DFT results

With r2SCAN, we obtain for chalcopyrite silver indium telluride a highest principal lattice thermal conductivity (LTC) at 300 K from an r2SCAN phonon BTE calculation of 2.00 W/(m·K).
With HSE06, we obtain for Ge2Te3 (P1, #1) a calculated minimum direct band gap of 1.80 eV.
Calculations on merenskyite (palladium ditelluride) with rev-vdW-DF2 yield an E_form of -0.34 eV atom⁻¹. As measured, PdTe2 (P-3m1) has a formation enthalpy of -75.75 kJ/mol (298.15 K, solution calorimetry).
With r²SCAN+rVV10, we obtain for CuSn2Sb3 (P3m1, #156) a width of the energy window where the principal components of Re ε differ in sign of 0.00 eV, a metric chroma (C*) of 5, a lightness index L* of 80, a CIELAB a* of 2, a CIELAB b* of -4 and a smallest principal plasma frequency ħω_p of 4.43 eV.
With Boltzmann equation in r²SCAN+rVV10, with Ga's mass set to 114.8, we obtain for GaSbS4 (P2/m, #10) (temperature: 300, mass of: Ga, mass: 114.8) a r2SCAN Boltzmann-transport lattice thermal conductivity κ_lat at 300 K, averaged over x, y and z, with the mass of one element artificially changed of 4.89 W/(m·K), a lattice thermal conductivity along the most conductive direction at 300 K (BTE, r2SCAN, atomic mass of one element changed) of 6.70 W/(m·K), a κ_lat along the lowest-conductivity axis (T = 300 K, BTE, r²SCAN, mass of one atomic species changed) of 1.67 W/(m·K), a κ_L,max/κ_L,min at 300 K (r²SCAN, BTE, mass of one element modified) of 4.00, a direction-averaged κ_L at 300 K without isotope scattering (r2SCAN phonon BTE, modified atomic mass for one element) of 4.91 W/(m·K) and a mean relative phonon linewidth at 300 K (BTE, r2SCAN, one element's mass changed) of 3.40 %.
Calculations on ordered Mg0.75Hg0.25Te (P-43m, #215) with ensemble Monte Carlo (on r²SCAN's valleys corrected by HSE06) yield an electron drift velocity at 100 kV/cm of 0.97 10⁷ cm/s.
With r2SCAN, we obtain for a MnFe4Si3(110) slab (Im-3m, #229) a surface energy per unit area of 2.16 J/m^2.
With HSE06, we obtain for CuAl2PSe2 (I-4m2) a magnetic moment of 0.00 Bohr magnetons per atom.
Calculations on a Nb3Ga2(201) slab (P4/mbm, #127) with r2SCAN yield a surface energy per unit area of 2.33 J/m^2.
With r2SCAN, we obtain for CaCu2Al3 (P6/mmm, #191) an electrical resistivity due to phonon scattering at 300 K in the direction of highest conductivity, calculated with r²SCAN of 7.24 μΩ-cm.
With HSE06, we obtain for Si7C (P-43m, #215) a static dielectric constant ε_0 of 12.3.
Calculations on Ga3BO6 (Pnma, #62) (temperature: 300) with HSE06 yield a lattice thermal conductivity along the c axis at 300 K (BTE, HSE06) of 5.27 W/(m·K).
Calculations on Ti3SiO (Cmcm, #63) with PBEsol yield an electrical resistivity of a square nanowire 8 nm wide at 300 K of 39.9 μΩ-cm.
With r²SCAN+rVV10, we obtain for MnNi6As (P4/mmm) a compression modulus of 198 GPa.
Calculations on BiPd2Te3 (P-3m1, #164) with r²SCAN+rVV10 yield an E_form of -0.33 eV atom⁻¹.
Calculations on Ca4PdO6 (R-3c, #167) with strained cells' levels (r²SCAN, without spin-orbit coupling) yield a deformation potential constant for holes of 1.3 eV.